Simulation summary

Q: What does r²SCAN give for Sn on Hf's site next to Sr on Hf's site in monoclinic HfO2 (P21/c) (charge -2) (remark: such values missed their lab check)?
A: The initial-state O 1s binding-energy shift from the perfect crystal (one atom 4.3 Å from the defect's centre) is -0.83 eV.

Task: estimate the HSE06 + one-dimensional multiphonon theory result for a nearest-neighbor B_Ga–As_N pair in hexagonal gallium mononitride (overall spin moment 1 μB when the defect charge is +1, 0 μB when it is 0) (remark: from an extrapolated curve; near or past the s-wave limit, so it only shows fast capture; such values missed their lab check badly, and real capture can be far faster).
Answer: direct multiphonon capture cross-section at 300 K (hole capture at charge 0) 7.5e-14 cm², direct multiphonon capture cross-section at 150 K (hole capture at charge 0) 1.1e-13 cm², direct multiphonon capture cross-section at 450 K (hole capture at charge 0) 5.9e-14 cm², direct multiphonon capture coefficient at 300 K (hole capture at charge 0) 7.5e-07 cm³/s and activation energy of the capture cross-section near 300 K (hole capture at charge 0) -0.01 eV

Task: estimate the ωB97M-V with measured sublimation enthalpies result for the reaction Ni(EtCp)2(g) + 5/3 (CH3)2NNH2(g) → Ni(s) + 7 C2H4(g) + 10/3 HCN(g) (remark: this method missed its lab check).
Answer: reaction enthalpy at 298 K 5.09 eV

Task: estimate the HSE result for a nearest-neighbor Hf_Al–Ge_Al pair in wurtzite aluminium nitride (P6_3mc) (charge -1, spin 1/2, about Cs symmetry, nucleus: Al with 4 N at 1.87 to 1.90 Å, 3.01 Å from the atom with the most spin, mean of 2 alike) (remark: the isotropic part lacks core polarization).
Answer: principal ²⁷Al hyperfine value (smallest in size) 3.33 MHz, principal ²⁷Al hyperfine value (middle in size) 3.59 MHz and principal ²⁷Al hyperfine value (largest in size) 7.11 MHz